Simulation summary

Q: What does RPBE give for self-diffusion of Ag along the fcc Ag Σ9[11̄0](221) STGB (remark: the same calculation in r2SCAN missed its lab check; may depend on the cell's width)?
A: The migration barrier of the Ag self-interstitial (along [11-4]) is 0.33 eV.